{"formula": "antiparallel bilayer of GaSe in AbbA AccA stacking", "case": "sites lettered from the bottom, anions in capitals", "xc": "DFT-LDA", "remark": "not checked against measurements", "energy relative to AbbA BaaB stacking [meV per unit cell]": 56.48, "vdW gap d_vdW (atomic plane to atomic plane) [Å]": 3.824}
{"formula": "bilayer of GaSe-type In2SSe (Se-In-In-S from the bottom) on InSe in AbbA CbbC stacking", "case": "sites lettered from the bottom, anions in capitals, strained to a common lattice", "xc": "r2SCAN+rVV10", "remark": "not checked against measurements", "energy relative to AbbA BaaB stacking [meV per unit cell]": 1.94, "vdW gap d_vdW (atomic plane to atomic plane) [Å]": 3.116, "change in electrostatic potential from the bottom vacuum to the top vacuum [mV]": -174.8, "rigid-layer shear mode frequency [cm⁻¹]": 13.0, "rigid-layer breathing mode frequency [cm⁻¹]": 22.5, "electron transfer from the bottom layer to the top layer [×10¹² cm⁻²]": 0.10}